compound & symmetry & theory & remark & Pugh ratio (K/G) & longitudinal sound velocity v$_L$ [km/s] & transverse sound velocity [km/s] & v$_m$ [km/s] & Θ$_D$ [K] & minimum phonon thermal conductivity [W/(m K)] \\
\hline
Ni$_3$Al$_7$ & Im$\bar{3}$m & r2SCAN & metallic, and in good metals electrons carry most of the heat & 1.68 & 7.32 & 4.21 & 4.68 & 573 & 1.5 \\